Calculated properties

TiPtBi (#166) by r2SCAN+rVV10 -> magnitude of e²qQ/h at the Bi site 124 MHz, highest Bi NQR frequency 20.7 MHz
CuAu6In (#123) by r2SCAN meta-GGA -> magnitude of e²qQ/h at the In site 9.46 MHz, highest In NQR frequency 1.58 MHz
Sr2NiPd4As3 (#115) by r2SCAN meta-GGA -> magnitude of e²qQ/h at the Ni site 15.2 MHz, highest Ni NQR frequency 7.61 MHz
CaPtIn (Pnma) by r2SCAN meta-GGA -> magnitude of e²qQ/h at the In site 156 MHz, highest In NQR frequency 25.8 MHz
ordered Cs0.5Rb0.5Br (#123) by r2SCAN+rVV10 -> magnitude of e²qQ/h at the Rb site 2.18 MHz, highest Rb NQR frequency 1.09 MHz, bromine electric field gradient (Vzz) 0.00 ×10²¹ V/m²
SrCrMnP2 (I-4m2) by r2SCAN meta-GGA -> magnitude of e²qQ/h at the Cr site 7.52 MHz, highest Cr NQR frequency 3.76 MHz, manganese electric field gradient (Vzz) 3.80 ×10²¹ V/m², electric field gradient asymmetry η at the manganese nucleus 0.00, magnitude of e²qQ/h at the Mn site 30.3 MHz, highest Mn NQR frequency 9.09 MHz
Hf2ZnAl3 (#194) by r2SCAN meta-GGA -> magnitude of e²qQ/h at the Zn site 10.2 MHz, highest Zn NQR frequency 3.07 MHz, aluminum electric field gradient (Vzz) -0.71 ×10²¹ V/m², electric field gradient asymmetry η at the aluminum nucleus 0.89, magnitude of e²qQ/h at the Al site 2.51 MHz, highest Al NQR frequency 0.676 MHz
Ti6Ni2N (C2/m) by r2SCAN meta-GGA -> magnitude of e²qQ/h at the N site 0.117 MHz, highest N NQR frequency 0.115 MHz
Na3Ba2YbBiSb2 (Amm2) by r2SCAN+rVV10 -> magnitude of e²qQ/h at the Bi site 141 MHz, highest Bi NQR frequency 23.5 MHz, antimony electric field gradient (Vzz) 2.86 ×10²¹ V/m², electric field gradient asymmetry η at the antimony nucleus 0.35, magnitude of e²qQ/h at the Sb site 37.6 MHz, highest Sb NQR frequency 11.0 MHz
Ta5AlB2 (I4/mcm) by r2SCAN meta-GGA -> magnitude of e²qQ/h at the B site 0.664 MHz, highest B NQR frequency 0.332 MHz
La2Cu2In (#127) by r2SCAN meta-GGA -> magnitude of e²qQ/h at the Cu site 30.5 MHz, highest Cu NQR frequency 15.4 MHz, indium electric field gradient (Vzz) 7.83 ×10²¹ V/m², electric field gradient asymmetry η at the indium nucleus 0.00, magnitude of e²qQ/h at the In site 146 MHz, highest In NQR frequency 24.4 MHz
Zr6RuN (#2) by r2SCAN meta-GGA -> magnitude of e²qQ/h at the N site 0.681 MHz, highest N NQR frequency 0.673 MHz
NiTa2O6 (Pbcn) by r2SCAN+U -> magnitude of e²qQ/h at the Ta site 1224 MHz, highest Ta NQR frequency 256 MHz
RbTc2F11 (Ibam) by r2SCAN meta-GGA -> magnitude of e²qQ/h at the Tc site 27.3 MHz, highest Tc NQR frequency 4.56 MHz
Ba2Cu3ZnGe4 (#115) by r2SCAN meta-GGA -> magnitude of e²qQ/h at the Zn site 3.32 MHz, highest Zn NQR frequency 0.995 MHz
La5Ga2Ge (#140) by r2SCAN meta-GGA -> magnitude of e²qQ/h at the Ge site 15.5 MHz, highest Ge NQR frequency 2.59 MHz
Ba2CaNpS6 (#14) by r2SCAN+rVV10 -> magnitude of e²qQ/h at the Ca site 0.435 MHz, highest Ca NQR frequency 0.090 MHz
HfZrCo2Ir2Zn2 (P-4m2) by r2SCAN meta-GGA -> magnitude of e²qQ/h at the Zr site 2.27 MHz, highest Zr NQR frequency 0.673 MHz, cobalt electric field gradient (Vzz) -0.40 ×10²¹ V/m², electric field gradient asymmetry η at the cobalt nucleus 0.38, magnitude of e²qQ/h at the Co site 4.01 MHz, highest Co NQR frequency 0.847 MHz
Ba3BeON2 (#123) by r2SCAN meta-GGA -> magnitude of e²qQ/h at the O site 1.20 MHz, highest O NQR frequency 0.361 MHz, nitrogen electric field gradient (Vzz) -0.71 ×10²¹ V/m², electric field gradient asymmetry η at the nitrogen nucleus 0.00, magnitude of e²qQ/h at the N site 0.349 MHz, highest N NQR frequency 0.261 MHz
Cu2MnSnTe4 (#121) by r2SCAN+rVV10 -> magnitude of e²qQ/h at the Mn site 2.65 MHz, highest Mn NQR frequency 0.794 MHz, tin electric field gradient (Vzz) -0.47 ×10²¹ V/m², electric field gradient asymmetry η at the tin nucleus 0.35, tellurium electric field gradient (Vzz) 41.3 ×10²¹ V/m², electric field gradient asymmetry η at the tellurium nucleus 0.04
Sn3PS4Cl3 (#146) by r2SCAN+rVV10 -> magnitude of e²qQ/h at the Cl site 26.3 MHz, highest Cl NQR frequency 13.3 MHz
CaZn2(BO3)2 (P-3) by r2SCAN+rVV10 -> magnitude of e²qQ/h at the Zn site 51.5 MHz, highest Zn NQR frequency 15.5 MHz, boron electric field gradient (Vzz) 2.56 ×10²¹ V/m², electric field gradient asymmetry η at the boron nucleus 0.00, magnitude of e²qQ/h at the B site 2.51 MHz, highest B NQR frequency 1.26 MHz
K2Pt(SH)6 (P-3) by r2SCAN+rVV10 -> magnitude of e²qQ/h at the H site 0.141 MHz, highest H NQR frequency 0.109 MHz, sulfur electric field gradient (Vzz) -18.9 ×10²¹ V/m², electric field gradient asymmetry η at the sulfur nucleus 0.63, magnitude of e²qQ/h at the S site 31.7 MHz, highest S NQR frequency 16.9 MHz
Na2LiInSb2 (#72) by r2SCAN+rVV10 -> magnitude of e²qQ/h at the Li site 0.048 MHz, highest Li NQR frequency 0.026 MHz, indium electric field gradient (Vzz) 3.64 ×10²¹ V/m², electric field gradient asymmetry η at the indium nucleus 0.07, magnitude of e²qQ/h at the In site 68.0 MHz, highest In NQR frequency 11.3 MHz
La2RuPt3As4 (P-4m2) by r2SCAN meta-GGA -> magnitude of e²qQ/h at the Ru site 65.9 MHz, highest Ru NQR frequency 19.8 MHz
LaTaGe3 (P63/mmc) by r2SCAN meta-GGA -> magnitude of e²qQ/h at the Ta site 1333 MHz, highest Ta NQR frequency 286 MHz, germanium electric field gradient (Vzz) 5.22 ×10²¹ V/m², electric field gradient asymmetry η at the germanium nucleus 0.47, magnitude of e²qQ/h at the Ge site 24.7 MHz, highest Ge NQR frequency 4.05 MHz
Ti2CoPt9 (#123) by r2SCAN meta-GGA -> magnitude of e²qQ/h at the Co site 28.7 MHz, highest Co NQR frequency 5.73 MHz
BaLaNi2 (Amm2) by r2SCAN meta-GGA -> magnitude of e²qQ/h at the La site 56.3 MHz, highest La NQR frequency 11.8 MHz
CaLaNi2Al4 (#38) by r2SCAN meta-GGA -> magnitude of e²qQ/h at the La site 64.0 MHz, highest La NQR frequency 12.6 MHz
ZrCuZn (Immm) by r2SCAN meta-GGA -> magnitude of e²qQ/h at the Cu site 24.4 MHz, highest Cu NQR frequency 12.2 MHz, zinc electric field gradient (Vzz) 5.91 ×10²¹ V/m², electric field gradient asymmetry η at the zinc nucleus 0.15, magnitude of e²qQ/h at the Zn site 17.4 MHz, highest Zn NQR frequency 5.20 MHz
MnCuAu6 (#12) by r2SCAN meta-GGA -> magnitude of e²qQ/h at the Cu site 2.17 MHz, highest Cu NQR frequency 1.10 MHz
KSbP2S6 (#4) by r2SCAN meta-GGA -> magnitude of e²qQ/h at the Sb site 215 MHz, highest Sb NQR frequency 64.2 MHz